Computed values

Calculations on trigonal MoZnN2 [P3m1] with HISS yield a density of states within about 0.4 eV of the Fermi level of 0.290 states/eV per atom. With revTPSS, we obtain for Ta2Ni5Pd5 [Pmmm] (-3% uniaxial strain along [010]) a density of states within about 0.4 eV of the Fermi level of 0.789 states/eV per atom. With PBEsol, we obtain for tetragonal Co9B2Ge4 [I-42m] (+1.5% uniaxial strain along [001]) a density of states within about 0.4 eV of the Fermi level of 0.864 states/eV per atom, a spin polarisation near the Fermi level of -22.26 %, a largest spin moment on one atom of 0.556 μB, an energy relative to the unstrained cell of 1.329 meV/atom and a uniaxial stress, positive in tension of 3.273 GPa. With BEEF-vdW, we obtain for orthorhombic AuY4AsSe2 [Cmmm] a density of states within about 0.4 eV of the Fermi level of 0.529 states/eV per atom. Calculations on fergusonite NbCeO4 with PBEsol+SOC yield a density of states within about 0.4 eV of the Fermi level of 1.294 states/eV per atom, a largest spin moment on one atom of 0.717 μB and a largest orbital moment on one atom, in size of 0.808 μB. With PBEsol, we obtain for trigonal Mo2CrNbC2N2 [P-3m1] (+3% uniaxial strain along [11-20], other dimensions held) a density of states within about 0.4 eV of the Fermi level of 0.424 states/eV per atom, an energy relative to the unstrained cell of 15.04 meV/atom and a uniaxial stress, positive in tension of 16.22 GPa. With TASK, we obtain for monoclinic Ga4RhRu5Mn2 [Cm] (+3% biaxial strain in the (010) plane) (remark: not the ground state) a density of states within about 0.4 eV of the Fermi level of 0.591 states/eV per atom, a spin polarisation near the Fermi level of 40.10 % and a largest spin moment on one atom of 3.785 μB. Calculations on monoclinic AlNiCoSi2 [P21/m] with r2SCAN yield a density of states within about 0.4 eV of the Fermi level of 0.220 states/eV per atom and an energy relative to the P2/c order of 2.930 meV/atom.